BiGaIr2S6 [No. 11], Si_Ga
functional: DD-RSH-CAM
donor level (0/+1) above E_v: 1.71 eV
donor level (0/+1) below E_c: 0.05 eV

HgBeS2(110) slab [No. 33], S-terminated, with Be beneath, from the bulk band edges
functional: r2SCAN meta-GGA
electron affinity (EA): 4.22 eV

Li4Ca2MgSi2N6 [C2/m], Cu on Mg's site, in the growth that favours it most
functional: r2SCAN with HSE06 band edges
energy of defect formation with the Fermi level at the gap centre: 1.74 eV

stannite Cu2CdSnS4 [I-42m], (110) surface, ending in Cu2S2 over CdSnS2, from the bulk band edges
functional: r2SCAN meta-GGA
IP: 5.71 eV

MgO, C migration by the interstitial mechanism, rock-salt, charge 0, unpaired electrons: 2
functional: r2SCAN meta-GGA
remark: this method missed its lab check
three-dimensional diffusion barrier: 2.91 eV

NbO [No. 221], dilute limit of Cu doping
functional: r2SCAN meta-GGA
remark: it replaces Nb
enthalpy of solution at saturation: 1.99 eV
volume change ΔV: -1.8 Å³ per solute atom

Ge3N4(0001) slab [No. 159], terminated by 3 N, with 3 Ge beneath, from the bulk band edges
functional: r2SCAN meta-GGA
electron affinity (EA): 4.01 eV

TeF4(102) slab [No. 19], F-terminated, with a half-occupied layer of F, TeF3 (out of Te2F3), F, F, Te2F2 (out of Te2F3), F, a half-occupied layer of F and F beneath, from the bulk band edges
functional: HSE06 hybrid DFT
IP: 9.19 eV